DFT results

SiC (space group P63mc), B on Si's site at the C core of the basal 90° Shockley partial, 4H polytype, Burgers vector 1/3⟨1-100⟩, line along ⟨11-20⟩, glide plane (0001), core structure: glide set, with the single-period reconstruction, one defect per 12.3 Å of line | r²SCAN (remark: this method missed its lab check in Si) | segregation energy to the dislocation with E$_F$ at VBM + 0.51 eV, sign chosen so that positive means attraction: 0.99 eV | segregation energy to the dislocation with E$_F$ at VBM + 2.07 eV, sign chosen so that positive means attraction: 0.54 eV
AlAs (space group F-43m), interstitial Cu at the Al core of the 30° Shockley partial, Burgers vector 1/6⟨112⟩, line along ⟨110⟩, glide plane (111), core structure: glide set, with its core atoms paired along the line, one defect per 16.1 Å of line | r²SCAN (remark: this method missed its lab check in Si; includes the potential of a charged line, which depends on the cell) | defect–dislocation binding energy for q = +1, positive for attraction: 0.50 eV